Calculations on a vacancy on O's site in ZnInGaO<sub>4</sub> (R3m) (ordered structure, O site coordinated by 1 Ga and 3 In, neutral charge state, defect concentration 1×10²⁰ cm⁻³) with HSE06 (partly with r²SCAN force constants) + T-matrix and Boltzmann transport (remark: the same calculation in r2SCAN missed its lab check; the real, disordered material conducts heat much less well; a lower structure may have been missed; this charge state may not be the stable one) yield a mean defect-induced phonon scattering rate at 0.5 THz of 0.078 ns⁻¹, a mean defect-induced phonon scattering rate at 1 THz of 1.4 ns⁻¹ and a mean defect-induced phonon scattering rate at 1.5 THz of 10 ns⁻¹.